Task: estimate the r2SCAN+rVV10 result for a dangling bond on an N atom bonded to two Si atoms close to the interface of nitrided SiO2 with Si(110) (0.3 Å into the amorphous SiO2 from interface 2, total charge 0, reaction: N• + H2 → N-H + H) (remark: one path at one site in one model; the released atom ends up bonded, not free; not checked against measurements).
Answer: forward activation energy 0.61 eV, back-reaction barrier, E_b,rev 1.52 eV and reaction energy ΔE_r (E_FS − E_IS) -0.90 eV